Simulation summary

Calculations on a Pd-for-Zn substitution in inverse spinel Zn₂SnO₄ (P4₁22, #91) (site 4a, first coordination shell 6 × O, average site–O distance 2.13 Å) with HSE06 yield a nearest-neighbour distance d_NN of Pd (neighbour: O), charge +2 of 1.99 Å, a magnitude of the Pd displacement from its lattice site for defect charge +2 of 0.12 Å, a nearest-neighbour distance d_NN of Pd (neighbour: O), charge +1 of 2.03 Å, a magnitude of the Pd displacement from its lattice site for defect charge +1 of 0.11 Å, a nearest-neighbour distance d_NN of Pd (neighbour: O), charge 0 of 2.06 Å and a magnitude of the Pd displacement from its lattice site for defect charge 0 of 0.12 Å.